Calculated properties

α-cristobalite SiO2(101) surface with 4.9 single silanol groups per nm², band of the rock of CH3 bonded to Al (5 modes per cell) at the reacting site after the step O-SiMe3* + Al2Me6 → O-Al2Me5* + SiMe4 (earlier: SiMe3(NMe2) binds at O-H and loses NMe2 as HNMe2), 1.6 nm² cell
functional: r²SCAN+rVV10
remark: such values missed their lab check in r2SCAN+rVV10; the product may have lower forms; less sure, as it couples to atoms that were held
harmonic wavenumber (intensity-weighted mean): 619 cm-1
harmonic wavenumber with D in place of H: 491 cm-1

hydroxylated monoclinic HfO2(-111), with 2.3 terminal OH, 2.3 bridging OH and 2.3 H2O per nm², surface O atom (bonded to H and Hf, and to Ti of the adsorbate; donating an H bond to O; 0.1 Å below the adsorbate-free surface's top heavy atom) beside the adsorbed product of the step O-H* + Ti(OiPr)4 → O-Ti(OiPr)3* + iPrOH, coverage 0.76 per nm²
functional: r²SCAN+rVV10
remark: the product may have lower forms
bond length O-H: 0.99 Å
bond length O-Hf: 2.16 Å
bond length O-Ti (to the adsorbate): 1.94 Å
hydrogen-bond length from H to its acceptor (donated to O): 1.76 Å